Na7 S1 Se1 Y1 (#156) | r²SCAN | elastic shear modulus: 7 GPa | elastic modulus: 18 GPa
Ti2TlC MAX phase | r²SCAN | elastic shear modulus: 97 GPa | elastic modulus: 234 GPa
In6 Mo1 O12 (#146) | r²SCAN | elastic shear modulus: 63 GPa | elastic modulus: 166 GPa
O1 Sc3 Zn1 (#221) | r²SCAN | elastic shear modulus: 83 GPa | elastic modulus: 199 GPa
LiAuGe2Cl6 (P1) | r²SCAN | elastic shear modulus: 3 GPa | elastic modulus: 9 GPa
hafnium trialuminide (HfAl3) (#139) | r²SCAN | elastic shear modulus: 87 GPa | elastic modulus: 208 GPa
ilmenite-type lithium tantalate | r²SCAN+U | elastic shear modulus: 40 GPa | elastic modulus: 105 GPa [experimental value: LiTaO3 (R3c): Young's modulus = 200 GPa (approximate value); LiTaO3 (trigonal, R3c): shear modulus = 92.02 GPa (298 K, Hill average of measured adiabatic single-crystal elastic constants)]
Ge1 S2 Sn1 (#11) | r²SCAN+rVV10 | elastic shear modulus: 23 GPa | elastic modulus: 55 GPa
O2 Sb1 Tl1 (#57) | r²SCAN | elastic shear modulus: 14 GPa | elastic modulus: 33 GPa
Bi8 Cu1 Rh9 Sn2 Zr10 (#81) | r²SCAN | elastic shear modulus: 58 GPa | elastic modulus: 151 GPa
Ag2 Cd1 Hg2 Te4 (#121) | r²SCAN+rVV10 | elastic shear modulus: 9 GPa | elastic modulus: 24 GPa
V5Ge3 (I4/mcm) | GGA-PBEsol | elastic shear modulus: 115 GPa | elastic modulus: 287 GPa
Br4 Cd1 Hg1 (#166) | r²SCAN+rVV10 | elastic shear modulus: 8 GPa | elastic modulus: 21 GPa
O6 Sn2 Zr1 (#162) | r²SCAN | elastic shear modulus: 102 GPa | elastic modulus: 261 GPa
Al2 La4 Mg1 O12 Si1 (#148) | r²SCAN | elastic shear modulus: 90 GPa | elastic modulus: 232 GPa
Ni2 O4 Pt1 (#65) | r²SCAN+U | elastic shear modulus: 69 GPa | elastic modulus: 179 GPa